## dried a-SiO2 slab with a free OH coverage of 1.4 nm⁻² and strained Si exposed at the surface, surface O atom (bonded to H and Si; 0.3 Å below the surface's top heavy atom; one of 2 alike)
HSE06 ΔSCF on r2SCAN+rVV10 geometries results
remark: its lab check passed, but had no case like this; one small patch, and a learned potential made the glass; the surface is metastable, as it has a lower form
O 1s ionization potential (IP, relative to vacuum, aligned to one experimental line): 538.63 eV
O 1s core-level shift with respect to the substrate line: 0.47 eV

## Si(100)(2×1) with 0.5 ML OH and 0.5 ML H paired on each dimer, with OH confined to one side of the row, O atom (in a molecule with no bond to the surface; bonded to H and C; accepting an H bond from O, donating an H bond to O) of intact adsorbed EtOH, adsorbate coverage of 0.85 per nm²
HSE06 ΔSCF on r2SCAN+rVV10 geometries results
O 1s core ionization energy (relative to the vacuum level of the surface with no adsorbate, calibrated using one experimental peak): 537.13 eV

## monoclinic HfO2(-111) hydroxylated to 2.3 bridged and 2.3 terminal OH groups/nm², surface O atom (bonded to 3 Hf, and to Si of the adsorbate; 1.3 Å below the adsorbate-free surface's top heavy atom) beside reacted SiCl2 (split into ClSi (on Hf and O) and Cl (on Hf)), adsorbate coverage of 0.76 per nm²
PBEsol ΔSCF on r2SCAN+rVV10 geometries results
remark: its lab check passed, but had no case like this; other products may be lower
O 1s core ionization energy (relative to the vacuum level of the surface with no adsorbate, calibrated using one experimental peak): 536.28 eV
O 1s core-level shift with respect to the substrate line: 0.93 eV

## uncovered (111) face of CoSi2 with a terminal silicon–cobalt–silicon trilayer, O atom (in C5MoO5; bonded to C; one of 5 alike) of reacted Mo(CO)6 (split into C5MoO5 (on Co and Si) and CO (on Co)), adsorbate coverage of 0.91 per nm²
RPBE ΔSCF on r2SCAN+rVV10 geometries results
remark: its lab check passed, but had no case like this; other products may be lower; a charge-transfer final state, so the main line may lie higher
O 1s core-level binding energy (CLBE, Fermi-level reference, aligned to one measured peak): 532.46 eV